Computed values

1. Al₄Ga₃InBa₂ (space group P-4m2): r2SCAN mean Bader charge (Ba) 1.18 e, mean Bader charge (In) -0.85 e, mean Bader charge (Ga) -1.32 e, mean Bader charge (Al) 0.61 e
2. La4GaNTe (space group Cmcm): r²SCAN+rVV10 mean Bader charge (La) 1.29 e, mean Bader charge (Ga) -1.84 e, mean Bader charge (N) -1.79 e, mean Bader charge (Te) -1.53 e
3. InCuSb₂Se₅ (space group Cmc2₁): r²SCAN+rVV10 mean Bader charge (Cu) 0.42 e, mean Bader charge (In) 1.15 e, mean Bader charge (Sb) 0.99 e, mean Bader charge (Se) -0.71 e
4. Ni₁₆Y₇ (space group I-42m): r2SCAN mean Bader charge (Y) 1.57 e, mean Bader charge (Ni) -0.69 e
5. Co₁₂PrB₆ (space group R-3m): r2SCAN mean Bader charge (Pr) 1.70 e, mean Bader charge (Co) 0.05 e, mean Bader charge (B) -0.39 e
6. Cs2KCd2Br7 (space group I4/mmm): r²SCAN+rVV10 mean Bader charge (Cs) 0.85 e, mean Bader charge (K) 0.90 e, mean Bader charge (Cd) 1.09 e, mean Bader charge (Br) -0.68 e
7. HfFeCo (space group Imma): r2SCAN mean Bader charge (Hf) 1.36 e, mean Bader charge (Fe) -0.49 e, mean Bader charge (Co) -0.88 e
8. BaLaAuTe3 (space group Pnma): r²SCAN+rVV10 mean Bader charge (Ba) 1.40 e, mean Bader charge (La) 1.74 e, mean Bader charge (Au) -0.51 e, mean Bader charge (Te) -0.88 e
9. C₁₈H₁₀Ca₂CuO₁₄ (space group P-1): r²SCAN+rVV10 mean Bader charge (Ca) 1.69 e, mean Bader charge (Cu) 1.23 e, mean Bader charge (H) 0.31 e, mean Bader charge (C) 0.56 e, mean Bader charge (O) -1.27 e
10. La₂CaGeN (space group P4/mmm): r2SCAN mean Bader charge (Ca) 1.32 e, mean Bader charge (La) 1.37 e, mean Bader charge (Ge) -2.17 e, mean Bader charge (N) -1.90 e
11. Np₂PbRb₂Se₆ (space group C2/m): r²SCAN+rVV10 mean Bader charge (Rb) 0.81 e, mean Bader charge (Pb) 0.94 e, mean Bader charge (Np) 1.91 e, mean Bader charge (Se) -1.07 e
12. YAsSe (space group P4/nmm): r2SCAN mean Bader charge (Y) 1.88 e, mean Bader charge (As) -0.59 e, mean Bader charge (Se) -1.29 e